Calculated properties

According to vdW-DF2, gamma titanium monoaluminide has a magnetization M of 0.0 μB/atom. According to vdW-DF3-opt2, L12 Mn$_3$Ir has a magnetization M of 0.3 μB/atom. According to HSE06+D3, Sr$_2$Co$_2$O$_5$ (Ima2) (remark: in its own antiferromagnetic order) has a magnetization M of 0.0 μB/atom. At the optB86b-vdW level, MnP-type iridium monosilicide (Pnma) shows a magnetization M of 0.0 μB/atom.